Computed values

## lead(IV) oxide, slab cut parallel to the (110) plane, about 9 Å thick, with selenium in place of the outermost oxygen
optB88-vdW results
calculated band gap: 0.56 eV

## LiInSi$_{2}$O$_{6}$ clinopyroxene(001), 5.1 Å slab
DFT-HSE06 results
calculated band gap: 2.93 eV

## HfZr$_{2}$NbN$_{4}$ (hafnium zirconium niobium nitride) (#123), (110) slab, 4.5 Å slab
DFT-HSE06 results
calculated band gap: 0.00 eV

## Li$_{3}$ZnAg$_{3}$ intermetallic (#38)
DFT-PBEsol results
remark: doubtful: it relaxed to a cell whose proportions differ from the given one's by over 8%
calculated band gap: 0.00 eV